At the PBEsol level, P on W's site at the 1/2⟨111⟩ 71° mixed dislocation in W (space group Im-3m) (Burgers vector 1/2⟨111⟩, line along ⟨111⟩, glide plane (110), one defect per 8.2 Å of line) shows a P nearest-neighbour distance at the dislocation core of 2.38 Å, a net charge of P at the dislocation core from Löwdin population analysis of -0.04 e, a distance of the lowest-energy site from the dislocation core centre of 1.3 Å and an excess Voronoi volume of the lowest-energy site, evaluated in the undecorated dislocation core of -3.1 %.

According to PBEsol, rutile TiO₂ with 1 Ti replaced by Sn in a supercell of 8 formula units ((001) thin film, 0% in-plane biaxial strain, C2/m structure, parent rutile axes a ≤ b) (remark: the same calculation in r2SCAN+rVV10 missed its lab check; r2SCAN+rVV10 missed a lab check of how strain shifts anatase's soft mode; undoped rutile TiO2 comes out much too soft) has a soft phonon frequency for polarization along a of 43 cm-1, a soft TO mode frequency for E ∥ b of 43 cm-1, a soft TO mode frequency for E ∥ c of 43 cm-1, a relative weight of the soft mode in the phonon part of the permittivity (E ∥ a) of 0.43, a relative contribution of the soft mode to the lattice dielectric constant along b of 0.43 and a soft-mode dielectric strength normalised to the sum over all polar phonons (E ∥ c) of 0.17.

At the r2SCAN+rVV10 level, a single Ru adatom on the Cu(111) surface alloy with 25 at.% W in the outermost layer (remark: this method missed its lab check on metal adatoms; the adatom is metastable, as it's lower once it enters or rearranges the surface; the added element's arrangement is assumed) shows an E_ads (vs. isolated atom, negative = bound) of -5.293 eV.

At the HSE06 level, a V-for-W substitution in 2% biaxially tensile-strained freestanding monolayer 2H-WS₂ (remark: such values missed their lab check) shows a (0/−) CTL above the VBM of 0.76 eV, a (0/−) CTL below the CBM of 1.12 eV and a (0/-1) charge transition level relative to the vacuum level of -5.27 eV.

At the r2SCAN+rVV10 level, a β-Ga₂O₃(010) slab in vacuum (10 cation layers, bulk space group C2/m) (Miller indices refer to a 12.2 × 3.0 × 5.8 Å cell, 3 O per 69 Å² cell on each surface replaced by 2 F each) (remark: not checked against measurements) shows an average bond distance of surface fluorine coordinated by 1 cation of 1.76 Å, an average Bader charge q(F) at surface sites with 1 nearest-neighbour cation of -0.72 e, an avg. bond length of surface F (CN = 2) of 1.92 Å, a mean QTAIM charge of surface F with 2 nearest-neighbour cations of -0.74 e, an avg. bond length of surface O (CN = 2) of 1.81 Å and a mean QTAIM charge of surface O with 2 nearest-neighbour cations of -1.19 e.

According to r2SCAN, interstitial N in Al (space group Fm-3m) (most stable site, N next to 4 Al, N taken from N2 gas) (remark: this method missed its lab check on heats of solution) has an E_sol (no ZPE) of -0.82 eV and a solution energy E_sol including zero-point energy of -0.79 eV.

At the PBEsol level, layered hexagonal (held flat) AlN with La on 16.7% of the cation sites (clamped to the wurtzite phase's (0001) plane at -2% biaxial strain, one quasi-random Al40La8N48 cell) (remark: the same calculation in HSE06 missed its lab check) shows a computed energy band gap (counting any defect levels) of 1.49 eV.

At the HSE06-D3(BJ)//r2SCAN+rVV10 level, the reaction Al* + pyridine(g) → Al(py)* (py = pyridine) at a top Al atom (originally bonded to 2 O and 2 F) on amorphous Al₂O₃ (7.2 F nm⁻²) (simulation cell with a 1.11 nm² cross-section parallel to the surface) (remark: not checked against measurements; one patch of a glass that a learned potential made; the surface is metastable, as it has a lower form) shows a ΔE_uptake of the ligand of -1.95 eV.